DFT results

Crystal; Case; Functional; Remark; Initial-state O 1s core-level binding energy shift relative to the O average in the defect-free film [eV]; Initial-state chemical shift of the O 1s XPS binding energy from the same atom's defect-free value [eV]
InGaZnO₄ in the amorphous state; "O atom (bonded to 1 In, 1 Ga and 1 Zn; 3.44 Å from the defect) at an O vacancy holding one H (charge +1; as H on metal; the missing O was bonded to 3 In; nearest metals In at 2.0 Å, In at 2.1 Å, In at 2.3 Å, Zn at 3.1 Å and In at 3.1 Å)"; r²SCAN; "not checked against measurements; a learned potential made the glass; without the cell's charged background, about 0.2 eV higher per unit of positive charge; with the core hole its sign may differ"; -0.48; 0.00